## Fd-3m Si(100) on P-4m2 Si3Ge(110) [diamond structure (100)], fit 2
r²SCAN+rVV10 with dielectric-dependent hybrid r²SCAN band edges results
remark: not checked against measurements
valence offset (film less substrate): -0.26 eV
conduction offset (film less substrate): 0.05 eV
lab value: the interface of Si with Si0.75Ge0.25: valence band offset 180 meV (Si0.75Ge0.25's edge is the higher, film, strained, on unstrained Si (y = 0), error 60 meV, in situ x-ray photoemission), conduction band offset 0 eV (in size, film, strained, on unstrained Si (y = 0), error 60 meV, in situ x-ray photoemission)

## tetragonal AgAlSe₂(101) on top of hexagonal InGaO₃(11-20)
r²SCAN+rVV10 with HSE06 band edges results
valence offset (film less substrate): 2.19 eV
conduction offset (film less substrate): 1.20 eV

## orthorhombic LaRhO₃(100) on top of cubic AlP(110)
r²SCAN+rVV10 with HSE06 band edges results
valence offset (film less substrate): 0.05 eV
conduction offset (film less substrate): -0.07 eV

## Fm-3m CdO(100) on Fm-3m SrSe(100)
r²SCAN+rVV10 with HSE06 band edges results
valence offset (film less substrate): -0.89 eV
conduction offset (film less substrate): -2.96 eV

## P42/nmc HfO2(001) on P-421m BaTe3(001)
r²SCAN+rVV10 with HSE06 band edges results
valence offset (film less substrate): -2.34 eV
conduction offset (film less substrate): 2.59 eV

## Amm2 BaTiO3(100) on P4/nmm LaOF(001)
r²SCAN+rVV10 with HSE06 band edges results
valence offset (film less substrate): -0.88 eV
conduction offset (film less substrate): -3.76 eV

## trigonal HfS₂(0001) on top of hexagonal ZnS(10-10) [4H polytype]
r²SCAN+rVV10 with HSE06 band edges results
valence offset (film less substrate): -0.72 eV
conduction offset (film less substrate): -2.31 eV

## P3121 GeO2(10-10) on R-3 MnTiO3(01-12)
r²SCAN+rVV10 with HSE06 band edges results
valence offset (film less substrate): -2.81 eV
conduction offset (film less substrate): -0.73 eV

## I4/mmm Ca2ZnN2(001) on P42/nmc ZrO2(001)
r²SCAN+rVV10 with HSE06 band edges results
valence offset (film less substrate): 4.80 eV
conduction offset (film less substrate): 0.71 eV

## Fm-3m CaF2(111) on P-3m1 HfSe2(0001)
r²SCAN+rVV10 with HSE06 band edges results
valence offset (film less substrate): -3.74 eV
conduction offset (film less substrate): 4.76 eV

## cubic ZnSe(110) on top of tetragonal ZnSnAs₂(110)
r²SCAN+rVV10 with HSE06 band edges results
remark: not checked against measurements
valence offset (film less substrate): -0.96 eV
conduction offset (film less substrate): 0.74 eV

## Fm-3m Na2S(111) on Pnma Sb2Se3(100)
r²SCAN+rVV10 with HSE06 band edges results
valence offset (film less substrate): 0.06 eV
conduction offset (film less substrate): 2.30 eV

## F-43m AlP(111)B on F-43m AlAs(111)A, fit 3
r²SCAN+rVV10 with dielectric-dependent hybrid r²SCAN band edges results
remark: not checked against measurements
valence offset (film less substrate): -0.68 eV
conduction offset (film less substrate): -0.37 eV

## I-42d ZnSnAs2(100) on I-42d CdSnP2(100), fit 2
r²SCAN+rVV10 with HSE06 band edges results
remark: not checked against measurements
valence offset (film less substrate): 0.47 eV
conduction offset (film less substrate): -0.09 eV

## tetragonal Cu₂CdSiTe₄(110) on top of orthorhombic LaYO₃(100)
r²SCAN+rVV10 with HSE06 band edges results
valence offset (film less substrate): 1.97 eV
conduction offset (film less substrate): -3.25 eV

## cubic RbF(100) on top of tetragonal CuInSe₂(110)
r²SCAN+rVV10 with HSE06 band edges results
valence offset (film less substrate): -3.41 eV
conduction offset (film less substrate): 3.59 eV

## cubic AlSb(110) on top of tetragonal CdZnTe₂(100) [zincblende (110)], fit 3
r²SCAN+rVV10 with dielectric-dependent hybrid r²SCAN band edges results
remark: this method missed its lab check
valence offset (film less substrate): 0.37 eV
conduction offset (film less substrate): 0.24 eV

## rhombohedral Ba₃W₂O₉(11-23) on top of SiC(110) (F-43m)
r²SCAN+rVV10 with HSE06 band edges results
valence offset (film less substrate): -2.88 eV
conduction offset (film less substrate): -0.18 eV

## SiC(100) (F-43m) on top of tetragonal AgYTe₂(001)
r²SCAN+rVV10 with HSE06 band edges results
valence offset (film less substrate): -1.50 eV
conduction offset (film less substrate): -0.71 eV

## Pmc21 InGaN2(010) [wurtzite (10-10)] on Cmc21 Ag2GeS3(010)
r²SCAN+rVV10 with HSE06 band edges results
valence offset (film less substrate): -0.07 eV
conduction offset (film less substrate): -0.09 eV

## cubic GaN(100) on top of hexagonal CdSe(10-10)
r²SCAN+rVV10 with HSE06 band edges results
valence offset (film less substrate): -1.08 eV
conduction offset (film less substrate): 0.47 eV

## I-42d CuInS2(110) on F-43m AlAs(110)
r²SCAN+rVV10 results
valence offset (film less substrate): 0.29 eV

## tetragonal HgCdTe₂(112) [zincblende (110)] on top of tetragonal ZnSnSb₂(110), fit 4
r²SCAN+rVV10 with HSE06 band edges results
remark: not checked against measurements
valence offset (film less substrate): -0.44 eV
conduction offset (film less substrate): -0.37 eV

## cubic CdSe(100) on top of cubic InP(100), fit 2
r²SCAN+rVV10 with HSE06 band edges results
valence offset (film less substrate): -0.12 eV